Crystal	Symmetry	Case	Functional	Remark	Surface energy per unit area [J m⁻²]
tetragonal In3P2As	I-4m2, no. 119	(100) surface plane, 6.3 Å film	PBE+D4	doubtful: it includes the strain energy of another functional's geometry	0.8